Simulation summary

Calculations on amorphous Al43Hf26La17Sc14 oxide with r2SCAN meta-GGA (remark: a learned potential made the glass) yield a dielectric constant κ (static) of 16.667.
With r2SCAN+rVV10, we obtain for glassy As29S71 (remark: a learned potential made the glass; this method failed its lab check; its conductivities tend to be low) an Allen–Feldman κ at 100 K of 0.149 W/m·K, an Allen–Feldman κ at 150 K of 0.162 W/m·K, an Allen–Feldman κ at 200 K of 0.169 W/m·K, an Allen–Feldman κ at 250 K of 0.172 W/m·K, an Allen–Feldman κ at 400 K of 0.176 W/m·K and an Allen–Feldman κ at 500 K of 0.177 W/m·K.
Calculations on glassy 38.9Al2O3·31.9SiO2·29.2CaO with r2SCAN+rVV10 (remark: a learned potential made the glass) yield an electronic dielectric constant of 2.63 and a static dielectric constant κ of 7.78.
Calculations on glassy Sn9Te74S17 with r2SCAN with HSE06's shift (remark: a learned potential made the glass; this method failed a lab check: Tauc gap, between like materials) yield a calculated E_g (Tauc) of 0.543 eV.